DFT results

compound; symmetry; system; functional; result
chromic chloride (CrCl3); -; 2D sheet; revPBE; calculated band gap 1.9 eV
orthorhombic titanium orthosilicate (TiSiO4); Imm2; (110) surface, 14.6 Å thick film; LAK; electron affinity 5.5 eV